DFT results

indium zinc oxide (amorphous, 1 In per 2 Zn), O vacancy (charge +1; the missing O was bonded to 3 Zn; nearest metals Zn at 1.7 Å, Zn at 1.8 Å, Zn at 2.1 Å, Zn at 2.9 Å and Zn at 3.2 Å)
functional: HSE06 on r2SCAN geometries
remark: not checked against measurements; a learned potential made the glass; it may ionize in a larger cell; this form is never the stable one in HSE06
standard deviation of the whole ESR pattern from In, Ga and H hyperfine splittings: 14.1 mT
standard deviation of the whole ESR pattern from In, Ga and H hyperfine splittings (without the nucleus that adds most): 10.5 mT
participation ratio of the spin (as a share of a cell of about 160 atoms): 0.052

Al0.67Sc0.33N (wurtzite), La content 16.7% of cation sites, (0001) film, -2% biaxial strain, one Al24Sc16La8N48 SQS
functional: r2SCAN+rVV10
remark: not checked against measurements
lattice constant a: 3.348 Å
lattice constant c: 5.276 Å